DFT results

| Crystal | Symmetry | System | Functional | Remark | Result |
|---|---|---|---|---|---|
| GaYN2 | P4/mmm | - | LDA | doubtful | DOS within ~0.2 eV of EF 0.162 states/eV per atom |
| RuNiBi2 | P-3m1 | biaxial ε∥ = +1.6%, (0001) plane | PBEsol | - | calculated band gap 0.00 eV |
| Ca3In | Fm-3m | biaxial ε∥ = +1.5%, (111) plane | PBE | - | DOS within ~0.2 eV of EF 0.690 states/eV per atom; average Fermi velocity 4.166 10⁵ m/s; strain energy Es 3.061 meV atom⁻¹; ⟨σ∥⟩ (tension positive) 0.937 GPa |
| SiSn | P63/mmc | - | PBE | doubtful: it includes the strain energy of another functional's geometry | formation energy from the elements 0.40 eV per atom |